Task: estimate the PBEsol result for AlAs3Ga2 (space group P3m1) (+0.8% equibiaxial strain in (0001)).
Answer: ε_⊥ (normal to the (0001) plane) -0.404 %

Q: What does PBE give for 2H-CuGaO2 (space group P63/mmc) (-0.5% biaxial strain in the (0001) plane)?
A: The ε_⊥ (normal to the (0001) plane) is 0.205 %.

Task: estimate the PBEsol result for ilmenite LiNbO3 (+2.4% equibiaxial strain in (0001)).
Answer: ε_⊥ (normal to the (0001) plane) -0.641 %

Task: estimate the PBE result for AsB2Sb (space group P3m1) (-2.4% equibiaxial strain in (0001)).
Answer: ε_⊥ (normal to the (0001) plane) 0.422 %

Task: estimate the PBEsol result for CsKCl2 (space group R-3m) (-0.5% biaxial strain in the (0001) plane).
Answer: ε_⊥ (normal to the (0001) plane) 0.541 %

Q: What does LDA give for δ-WN (space group P-6m2) (+1% biaxial strain in the (0001) plane)?
A: The ε_⊥ (normal to the (0001) plane) is -0.728 %.

Task: estimate the PBE result for Hf3N5Ti2 (space group R-3m) (-0.8% equibiaxial strain in (0001)).
Answer: ε_⊥ (normal to the (0001) plane) 0.625 %

Task: estimate the rev-vdW-DF2 result for Mo2SeTe7Ti2 (space group P3m1) (-2.4% equibiaxial strain in (0001)).
Answer: ε_⊥ (normal to the (0001) plane) 2.393 %

Task: estimate the PBE result for ZrMoN2 (space group P-3m1) (-4.5% biaxial strain in the (0001) plane).
Answer: ε_⊥ (normal to the (0001) plane) 2.244 %

Q: What does PBE give for alpha-quartz O2Si (space group P3_221) (-1.5% equibiaxial strain in (0001))?
A: The ε_⊥ (normal to the (0001) plane) is 0.267 %.

Task: estimate the r2SCAN result for CsI3Mn (space group P6_3/mmc) (-3.6% equibiaxial strain in (0001)).
Answer: ε_⊥ (normal to the (0001) plane) 1.139 %

Q: What does r2SCAN give for Ge2Si5Sn (space group P3m1) (-1.6% equibiaxial strain in (0001))?
A: The ε_⊥ (normal to the (0001) plane) is 0.670 %.

Q: What does PBE+D3(BJ) give for SSeW (space group R3m) (-0.75% equibiaxial strain in (0001))?
A: The ε_⊥ (normal to the (0001) plane) is 0.398 %.

Q: What does PBE give for WC-type NNb (space group P-6m2) (-0.8% equibiaxial strain in (0001))?
A: The ε_⊥ (normal to the (0001) plane) is 0.283 %.

Task: estimate the PBE result for Ba6GeN2Te (space group P-6m2) (+0.5% biaxial strain in the (0001) plane).
Answer: ε_⊥ (normal to the (0001) plane) -0.068 %

Q: What does PBE give for As2GaIn (space group R-3m) (-0.8% equibiaxial strain in (0001))?
A: The ε_⊥ (normal to the (0001) plane) is 1.103 %.